DFT results

* Y2OsRh [Fm-3m, no. 225], (2 1 1) surface: DFT (r2SCAN) workfunction 3.24 eV
* η2-CuAl [C2/m, no. 12], (1 0 -1) surface: RPBE workfunction 4.28 eV
* Zr26N27 [Fm-3m, no. 225], (1 0 0) surface: DFT (r2SCAN) workfunction 2.13 eV
* SrNiIn4 [Cmcm, no. 63], (1 0 0) surface, spin polarisation off: DFT (r2SCAN) workfunction 3.80 eV